DFT results

DFT (PBEsol) predicts that CdHg₂STe₂ (space group P3m1, no. 156) has a min. optical phonon freq. at Γ (imag. as negative) of 18.68 cm-1.
DFT (PBEsol) gives Ca4SrO5 (space group I4/m) a min. optical phonon freq. at Γ (imag. as negative) of 167.0 cm-1, a ⟨ε_∞⟩ of 3.864, an orientationally averaged refractive index in the long-wavelength limit of 1.966 and a birefringence Δn (n_e − n_o) of -0.002.
hybrid DFT (HSE06) gives CdHg2Zn2S5 (space group I-4m2) a min. optical phonon freq. at Γ (imag. as negative) of 27.42 cm-1.
rVV10 predicts that C₂Cl₄S₂ (space group P2₁/c, no. 14) has a min. optical phonon freq. at Γ (imag. as negative) of 13.42 cm-1.
DFT (r2SCAN) gives CaFe2Al3 (space group P4/mmm) a min. optical phonon freq. at Γ (imag. as negative) of 113.4 cm-1.
MACE-MPA-0 (machine-learned potential) predicts that O₄Pb₃Sn (space group I4mm, no. 107) has a min. optical phonon freq. at Γ (imag. as negative) of 52.11 cm-1.
hybrid DFT (HSE06) predicts that NiPdV₄ (space group Cmmm, no. 65) (-1.5% biaxial strain in the (001) plane) has a min. optical phonon freq. at Γ (imag. as negative) of 98.73 cm-1.
SevenNet-l3i5+D3(BJ) (machine-learned potential) predicts that O₆TiZn₂Zr (space group R3, no. 146) has a min. optical phonon freq. at Γ (imag. as negative) of 97.94 cm-1.
MACE-MPA-0 (machine-learned potential) gives AlGaS₆Zn₃ (space group R3m, no. 160) a min. optical phonon freq. at Γ (imag. as negative) of 40.68 cm-1.
DFT (PBEsol) gives Br₆NiPt (space group R-3, no. 148) (remark: not the ground state) a min. optical phonon freq. at Γ (imag. as negative) of 48.44 cm-1.
hybrid DFT (HSE06) predicts that PbCd5S6 (space group R3) has a min. optical phonon freq. at Γ (imag. as negative) of 37.74 cm-1.
PET-MAD-S 1.6 (machine-learned potential) gives AsB₄NP₂ (space group Pm, no. 6) a min. optical phonon freq. at Γ (imag. as negative) of 170.8 cm-1.
rVV10 gives Pb₂S₃Se₃Ti (space group P3m1, no. 156) (on the lattice of Sn2TiS3Se3) a min. optical phonon freq. at Γ (imag. as negative) of 12.27 cm-1.
PET-OMat-S (machine-learned potential) gives AgCoIr (space group I4mm, no. 107) a min. optical phonon freq. at Γ (imag. as negative) of 93.26 cm-1.
DFT (PBEsol) gives Sc3In3Al2N8 (space group P2/m) (-3% uniaxial strain along [010]) a min. optical phonon freq. at Γ (imag. as negative) of 77.29 cm-1, a ⟨ε_∞⟩ of 8.422 and an orientationally averaged refractive index in the long-wavelength limit of 2.902.
hybrid DFT (HSE06) gives CaN₄SrTi₂ (space group P4mm, no. 99) a min. optical phonon freq. at Γ (imag. as negative) of 117.4 cm-1.